A neutral Sn-on-Pd antisite in PdCuSn2 (P-3m1) (36-atom cell, from the pure elements) was studied in r2SCAN (remark: doubtful), where its defect formation energy equals 2.01 eV.
Within LDA, a neutral hafnium-on-silver antisite in Hf-Rh-Ag compound HfRh2Ag (No. 123) (32-atom cell, from the pure elements) (remark: doubtful: it includes the strain energy of another functional's geometry) is found to have a defect formation energy of -2.26 eV.
Within LDA, the neutral sulfur vacancy in potassium copper sulfide (KCuS) (No. 194) (24-atom cell, from the pure elements) (remark: doubtful: it includes the strain energy of another functional's geometry) is found to have a defect formation energy of 3.90 eV.
Within r²SCAN+D3(BJ), a neutral selenium-on-sulfur antisite (site 2 of 3) in ordered MoS1.5Se0.5 (No. 26) (24-atom cell, from the pure elements) is found to have a defect formation energy of 0.50 eV.
The neutral oxygen vacancy in magnesium lanthanum oxide (MgLa3O) (No. 221) (40-atom cell, from the pure elements) was studied in MACE-MPA-0 (machine-learned potential), where its defect formation energy equals 6.71 eV.
The neutral tantalum vacancy (site 2 of 2) in tantalum titanium carbide (Ta3Ti2C5) (No. 166) (40-atom cell, from the pure elements) was studied in r2SCAN, where its defect formation energy equals 4.03 eV.
Within PBEsol, a neutral ruthenium-on-rhodium antisite in Ru-Rh-Pt compound RuRhPt6 (No. 123) (32-atom cell, from the pure elements) is found to have a defect formation energy of 0.36 eV.
A neutral Ni-on-Mo antisite in MoNi7 (Fm-3m) (32-atom cell, Ni-rich) was studied in SevenNet-0 (machine-learned potential), where its defect formation energy equals 0.15 eV.